| Compound | Case | Theory | Remark | Result |
|---|---|---|---|---|
| SiOₓ glass (x = 1.75, simulated as Si<sub>40</sub>O<sub>70</sub>) | reaction Si-Si + HCl → Si-Cl + H-Si of one molecule with one Si-Si bond, at one 2.35 Å bond picked for a low transition state, with the attacked Si bonded to 3 O and 1 Si, and the leaving Si to 3 O and 1 Si at angles of 102°, 103° and 132° to the bond | PBE0-D3(BJ) on r²SCAN+rVV10 geometries | the glass is a bond-switching model; the highest of 2 saddles | theoretical transition-state band gap at Γ 6.08 eV |
| amorphous-phase TeO<sub>2</sub> | reaction Te-O + NH3 → Te-NH2 + H-O of one molecule with one Te-O bond, at one 1.99 Å bond picked as typical, with the attacked Te bonded to 4 O, and the leaving O to 2 Te at an angle of 126° to the bond | PBE0-D3(BJ) on r²SCAN+rVV10 geometries | a learned potential made the glass | theoretical band gap E<sub>g</sub> at Γ of the pristine host (no molecule present) 4.59 eV; theoretical Γ-point electronic gap of the cell in the initial state (molecule in place, not yet reacted) 4.48 eV; theoretical supercell band gap at Γ in the product state 4.61 eV |
| porous methylated silica glass (SiCOH) containing two CH3 groups per three Si (modeled by Si<sub>27</sub>C<sub>18</sub>O<sub>45</sub>H<sub>54</sub>) | reaction Si-CH3 + CH3OH → Si-OCH3 + CH4 of one molecule with one Si-CH3 bond, at one 1.83 Å bond picked as typical, with the attacked Si bonded to 3 O and 1 C, and the leaving C to 3 H and 1 Si at angles of 110°, 110° and 112° to the bond | PBE0-D3(BJ) on r²SCAN+rVV10 geometries | the glass is a bond-switching model | theoretical band gap E<sub>g</sub> at Γ of the pristine host (no molecule present) 7.82 eV; theoretical Γ-point electronic gap of the cell in the initial state (molecule in place, not yet reacted) 7.08 eV; theoretical transition-state band gap at Γ 7.19 eV; theoretical supercell band gap at Γ in the product state 7.73 eV |
| amorphous-phase GeSe<sub>2</sub> | reaction Ge-Se + NH3 → Ge-NH2 + H-Se of one molecule with one Ge-Se bond, at one 2.4 Å bond picked for a low transition state, with the attacked Ge bonded to 4 Se, and the leaving Se to 2 Ge at an angle of 79° to the bond | PBE0-D3(BJ) on r²SCAN+rVV10 geometries | a learned potential made the glass | theoretical band gap E<sub>g</sub> at Γ of the pristine host (no molecule present) 2.39 eV; theoretical Γ-point electronic gap of the cell in the initial state (molecule in place, not yet reacted) 2.37 eV; theoretical supercell band gap at Γ in the product state 2.39 eV |
| amorphous-phase HfSiO<sub>4</sub> | reaction Hf-O + CH3OH → Hf-OCH3 + H-O of one molecule with one Hf-O bond, at one 2.11 Å bond picked as typical, with the attacked Hf bonded to 6 O, and the leaving O to 1 Si and 2 Hf at angles of 92° and 135° to the bond | PBE0-D3(BJ) on r²SCAN+rVV10 geometries | a learned potential made the glass; the attacked bond doesn't fully break | theoretical transition-state band gap at Γ 6.14 eV; theoretical supercell band gap at Γ in the product state 6.31 eV |
| amorphous Y2Si2O7 | reaction Si-O + HF → Si-F + H-O of one molecule with one Si-O bond, at one 1.64 Å bond picked as typical, with the attacked Si bonded to 4 O, and the leaving O to 2 Si at an angle of 134° to the bond | r²SCAN+rVV10 | a learned potential made the glass; leaves out any barrier to the bond's final parting | theoretical transition-state band gap at Γ 4.89 eV |
| a-SiO<sub>2</sub> (1 OH per 6 Si, Si<sub>36</sub>O<sub>75</sub>H<sub>6</sub> supercell) | reaction Si-OH + CH3OH → Si-OCH3 + H2O of one molecule with one Si-OH bond, at one 1.61 Å bond picked for a low transition state, with the attacked Si bonded to 4 O, and the leaving O to 1 H and 1 Si at an angle of 121° to the bond | PBE0-D3(BJ) on r²SCAN+rVV10 geometries | the glass is a bond-switching model; the highest of 2 saddles | theoretical transition-state band gap at Γ 7.38 eV |
| amorphous-phase Zr<sub>2</sub>Al<sub>2</sub>O<sub>7</sub> | reaction Al-O + H2 → Al-H + H-O of one molecule with one Al-O bond, at one 1.83 Å bond picked as typical, with the attacked Al bonded to 5 O, and the leaving O to 2 Al and 1 Zr at angles of 105° and 152° to the bond | r²SCAN+rVV10 | a learned potential made the glass | theoretical band gap E<sub>g</sub> at Γ of the pristine host (no molecule present) 4.17 eV; theoretical Γ-point electronic gap of the cell in the initial state (molecule in place, not yet reacted) 4.17 eV; theoretical transition-state band gap at Γ 3.87 eV; theoretical supercell band gap at Γ in the product state 3.96 eV |
| PSG with a cation fraction P/(P + Si) of 1/9 (model Si<sub>32</sub>P<sub>4</sub>O<sub>74</sub>) | reaction P-O + HBr → P-Br + H-O of one molecule with one P-O bond, at one 1.58 Å bond picked for a low transition state and for a low product, with the attacked P bonded to 4 O, and the leaving O to 1 P and 1 Si at an angle of 143° to the bond | PBE0-D3(BJ) on r²SCAN+rVV10 geometries | the glass is a bond-switching model; the highest of 2 saddles; a higher saddle may lie on the way | theoretical transition-state band gap at Γ 7.34 eV |
| amorphous-phase CaMgSi<sub>2</sub>O<sub>6</sub> | reaction Si-O + HF → Si-F + H-O of one molecule with one Si-O bond, at one 1.6 Å bond picked for a low transition state, with the attacked Si bonded to 4 O, and the leaving O to 1 Si and 2 Ca at angles of 94° and 134° to the bond | PBE0-D3(BJ) on r²SCAN+rVV10 geometries | a learned potential made the glass | theoretical band gap E<sub>g</sub> at Γ of the pristine host (no molecule present) 6.39 eV; theoretical Γ-point electronic gap of the cell in the initial state (molecule in place, not yet reacted) 6.57 eV |
| amorphous-phase MgSiO<sub>3</sub> | reaction Si-O + HCl → Si-Cl + H-O of one molecule with one Si-O bond, at one 1.57 Å bond picked for a low transition state, with the attacked Si bonded to 4 O, and the leaving O to 1 Si and 1 Mg at an angle of 117° to the bond | r²SCAN+rVV10 | a learned potential made the glass | theoretical band gap E<sub>g</sub> at Γ of the pristine host (no molecule present) 4.24 eV |
| amorphous SnO2 | reaction Sn-O + NH3 → Sn-NH2 + H-O of one molecule with one Sn-O bond, at one 2.06 Å bond picked as typical, with the attacked Sn bonded to 5 O, and the leaving O to 3 Sn at angles of 119° and 131° to the bond | PBE0-D3(BJ) on r²SCAN+rVV10 geometries | a learned potential made the glass | theoretical band gap E<sub>g</sub> at Γ of the pristine host (no molecule present) 3.02 eV; theoretical Γ-point electronic gap of the cell in the initial state (molecule in place, not yet reacted) 3.05 eV; theoretical transition-state band gap at Γ 2.46 eV; theoretical supercell band gap at Γ in the product state 2.87 eV |
| amorphous-phase Ta<sub>2</sub>O<sub>5</sub> | reaction Ta-O + HCl → Ta-Cl + H-O of one molecule with one Ta-O bond, at one 1.92 Å bond picked for a low product, with the attacked Ta bonded to 5 O, and the leaving O to 2 Ta at an angle of 132° to the bond | PBE0-D3(BJ) on r²SCAN+rVV10 geometries | a learned potential made the glass | theoretical band gap E<sub>g</sub> at Γ of the pristine host (no molecule present) 5.52 eV |
| amorphous TiO2 | reaction Ti-O + HCl → Ti-Cl + H-O of one molecule with one Ti-O bond, at one 2.02 Å bond picked as typical, with the attacked Ti bonded to 6 O, and the leaving O to 3 Ti at angles of 101° and 138° to the bond | PBE0-D3(BJ) on r²SCAN+rVV10 geometries | a learned potential made the glass | theoretical band gap E<sub>g</sub> at Γ of the pristine host (no molecule present) 4.96 eV |
| amorphous-phase Na<sub>2</sub>Si<sub>2</sub>O<sub>5</sub> | reaction Si-O + HF → Si-F + H-O of one molecule with one Si-O bond, at one 1.57 Å bond picked for a low transition state, with the attacked Si bonded to 4 O, and the leaving O to 1 Si and 3 Na at angles of 99°, 101° and 116° to the bond | PBE0-D3(BJ) on r²SCAN+rVV10 geometries | a learned potential made the glass | theoretical band gap E<sub>g</sub> at Γ of the pristine host (no molecule present) 6.20 eV |
| amorphous-phase ZnSnO<sub>3</sub> | reaction Zn-O + HCl → Zn-Cl + H-O of one molecule with one Zn-O bond, at one 2 Å bond picked for a low transition state and for a low product, with the attacked Zn bonded to 4 O, and the leaving O to 1 Zn and 2 Sn at angles of 102° and 117° to the bond | PBE0-D3(BJ) on r²SCAN+rVV10 geometries | a learned potential made the glass | theoretical band gap E<sub>g</sub> at Γ of the pristine host (no molecule present) 3.13 eV |
| amorphous Nb2O5 | reaction Nb-O + HF → Nb-F + H-O of one molecule with one Nb-O bond, at one 3.99 Å bond picked for a low transition state, with the attacked Nb bonded to 6 O, and the leaving O to 2 Nb at angles of 55° and 167° to the bond | PBE0-D3(BJ) on r²SCAN+rVV10 geometries | a learned potential made the glass | theoretical band gap E<sub>g</sub> at Γ of the pristine host (no molecule present) 4.87 eV |
| hydrogenated amorphous carbon (a-C:H) with 36% H (modelled as C96H54) | reaction C=C + HBr → C(Br)-CH of one molecule with one C=C bond, at one 1.34 Å bond picked as typical, with the attacked C bonded to 1 H and 2 C, and the double bond's other C to 3 C at angles of 114° and 123° to the bond | r²SCAN+rVV10 | the glass is a bond-switching model | theoretical band gap E<sub>g</sub> at Γ of the pristine host (no molecule present) 2.74 eV; theoretical supercell band gap at Γ in the product state 2.70 eV |
| amorphous GeSe | reaction Ge-Se + H2O → Ge-OH + H-Se of one molecule with one Ge-Se bond, at one 2.52 Å bond picked for a low transition state, with the attacked Ge bonded to 3 Se, and the leaving Se to 2 Ge at an angle of 89° to the bond | r²SCAN+rVV10 | a learned potential made the glass; the attacked bond doesn't fully break | theoretical supercell band gap at Γ in the product state 0.94 eV |
| amorphous-phase Al<sub>2</sub>SiO<sub>5</sub> | reaction Al-O + H2 → Al-H + H-O of one molecule with one Al-O bond, at one 1.7 Å bond picked for a low transition state and for a low product, with the attacked Al bonded to 4 O, and the leaving O to 2 Al at an angle of 126° to the bond | PBE0-D3(BJ) on r²SCAN+rVV10 geometries | a learned potential made the glass; the attacked bond doesn't fully break | theoretical transition-state band gap at Γ 6.04 eV; theoretical supercell band gap at Γ in the product state 6.51 eV |
| amorphous-phase LaAlO<sub>3</sub> | reaction Al-O + NH3 → Al-NH2 + H-O of one molecule with one Al-O bond, at one 1.81 Å bond picked as typical, with the attacked Al bonded to 4 O, and the leaving O to 2 Al and 2 La at angles of 94°, 97° and 158° to the bond | PBE0-D3(BJ) on r²SCAN+rVV10 geometries | a learned potential made the glass; the attacked bond doesn't fully break; the search may have missed a lower form | theoretical supercell band gap at Γ in the product state 5.89 eV |
| amorphous-phase GeS<sub>2</sub> | reaction Ge-S + HBr → Ge-Br + H-S of one molecule with one Ge-S bond, at one 2.21 Å bond picked for a low transition state, with the attacked Ge bonded to 4 S, and the leaving S to 2 Ge at an angle of 99° to the bond | r²SCAN+rVV10 | a learned potential made the glass | theoretical band gap E<sub>g</sub> at Γ of the pristine host (no molecule present) 1.96 eV; theoretical Γ-point electronic gap of the cell in the initial state (molecule in place, not yet reacted) 2.00 eV |
| hydrogenated amorphous silicon carbide (SiC:H) with 42% H (modelled as Si40C44H60) | reaction Si-H + H2S → Si-SH + H2 of one molecule with one Si-H bond, at one 1.51 Å bond picked as typical, with the attacked Si bonded to 1 H and 3 C, and the leaving H to 1 Si | r²SCAN+rVV10 | the glass is a bond-switching model | theoretical band gap E<sub>g</sub> at Γ of the pristine host (no molecule present) 3.16 eV; theoretical Γ-point electronic gap of the cell in the initial state (molecule in place, not yet reacted) 3.13 eV; theoretical transition-state band gap at Γ 2.83 eV; theoretical supercell band gap at Γ in the product state 3.12 eV |
| amorphous-phase TiSi<sub>2</sub>O<sub>6</sub> | reaction Si-O + H2O → Si-OH + H-O of one molecule with one Si-O bond, at one 1.61 Å bond picked as typical, with the attacked Si bonded to 4 O, and the leaving O to 2 Si at an angle of 155° to the bond | PBE0-D3(BJ) on r²SCAN+rVV10 geometries | a learned potential made the glass | theoretical band gap E<sub>g</sub> at Γ of the pristine host (no molecule present) 5.78 eV; theoretical Γ-point electronic gap of the cell in the initial state (molecule in place, not yet reacted) 5.79 eV; theoretical transition-state band gap at Γ 5.73 eV; theoretical supercell band gap at Γ in the product state 5.81 eV |